Calculated properties

Within ωB97M(2) with measured sublimation enthalpies, conversion of one RhF6(g) with 3 CH3CH(CH3)OH(g) to Rh(s), releasing 3 CH3C(CH3)O(g) and 6 HF(g) (remark: the same calculation in ωB97M-V missed its lab check) is found to have a reaction enthalpy at 298 K of -7.92 eV.

the reaction Ir(EtCp)(cod)(g) + 81/2 N2O(g) → Ir(s) + 15 CO2(g) + 81/2 N2(g) + 21/2 H2O(g) (cod: 1,5-cyclooctadiene) was studied in ωB97M-V with measured sublimation enthalpies (remark: this method missed its lab check), where its reaction enthalpy at 298 K equals -124.71 eV.

Within ωB97M(2) with measured sublimation enthalpies, the reaction Ru(acac)3(g) + 9 (CH3)2NNH2(g) → Ru(s) + 9 CH3NCH2(g) + 9 HCN(g) + 6 CO(g) + 39/2 H2(g) (acac: acetylacetonate) (remark: the same calculation in ωB97M-V missed its lab check) is found to have a reaction enthalpy at 298 K of 17.48 eV.

the reaction MoOCl4(g) + 4 Zn(C2H5)2(g) → Mo(s) + 4 Zn(C2H5)Cl(g) + 7/2 C2H4(g) + CO(g) + 3 H2(g) was studied in ωB97M-V with measured sublimation enthalpies (remark: this method missed its lab check), where its reaction enthalpy at 298 K equals -1.19 eV.

the reaction Nb(CH3)3Cl2(g) + 7 SiH4(g) → NbSi2(s) + 3 SiH3CH3(g) + 2 SiH3Cl(g) + 13/2 H2(g) was studied in ωB97M(2) with measured sublimation enthalpies and rev-vdW-DF2's formation energy of the solid (remark: the same calculation in ωB97M-V missed its lab check), where its reaction enthalpy at 298 K equals -4.69 eV.